Computed values

indium gallium zinc oxide (space group No. 160), Gd substitutional on Zn by r2SCAN with HSE06 band edges (remark: further charges may be stable; 4f levels left out) -> trap level E$_t$ − E$_v$ (+1/0) 2.98 eV, trap depth E$_c$ − E$_t$ (+1/0) 0.03 eV
CdZn2Te3 (space group Cc), Gd on Cd's site by r2SCAN+rVV10 with HSE06 band edges (remark: further charges may be stable; 4f levels left out) -> trap level E$_t$ − E$_v$ (+1/−1) 1.92 eV, trap depth E$_c$ − E$_t$ (+1/−1) 0.09 eV
indium monosulfide (space group No. 58), Cl substitutional on S by DFT-HSE06 (remark: further charges may be stable) -> trap level E$_t$ − E$_v$ (+1/−1) 2.10 eV, trap depth E$_c$ − E$_t$ (+1/−1) 0.10 eV
calcium orthoborate (space group No. 167), N substitutional on O by r2SCAN with HSE06 band edges -> trap level E$_t$ − E$_v$ (+2/+1) 0.48 eV